Computed values

SevenNet-0 (machine-learned potential) predicts that Pt3PdGe2Si2 (Pm, no. 6) (+3% (001) biaxial strain, out-of-plane dimension fixed) has a total energy per atom referenced to zero strain of 21.88 meV/atom and an average in-plane stress (tensile positive) of 6.827 GPa.